First-principles data

CuMn2Sr2As2O2 (space group #119)
functional: r2SCAN meta-GGA
magnetic moment per atom: 0.01 Bohr magnetons per atom

Ta2CaO4 (space group #26)
functional: r2SCAN meta-GGA
magnetic moment per atom: 0.00 Bohr magnetons per atom

HoCs5Te4 (space group #141)
functional: GGA-PBE
remark: 4f moments left out
magnetic moment per atom: 0.00 Bohr magnetons per atom

NaSrSb (space group P-62m)
functional: r2SCAN meta-GGA
magnetic moment per atom: 0.00 Bohr magnetons per atom

Na4Cs2Te3 (space group #139)
functional: r2SCAN meta-GGA
magnetic moment per atom: 0.00 Bohr magnetons per atom

CoFeSc4Si4 (space group #8)
functional: r2SCAN meta-GGA
magnetic moment per atom: 0.00 Bohr magnetons per atom

CsMnFeN2 (space group I-4m2)
functional: r2SCAN meta-GGA
magnetic moment per atom: 0.00 Bohr magnetons per atom

MgAg2Zn (space group Fm-3m)
functional: GGA-PBE
magnetic moment per atom: 0.00 Bohr magnetons per atom

Ta2BiLuO8 (space group #82)
functional: r2SCAN meta-GGA
magnetic moment per atom: 0.00 Bohr magnetons per atom

ordered K0.5Na0.5MnP (space group #129)
functional: r2SCAN meta-GGA
magnetic moment per atom: 0.00 Bohr magnetons per atom

carbon monofluoride (space group #164)
functional: r2SCAN+rVV10
magnetic moment per atom: 0.00 Bohr magnetons per atom

Sc3Ti (space group P63/mmc)
functional: GGA-PBE
magnetic moment per atom: 0.00 Bohr magnetons per atom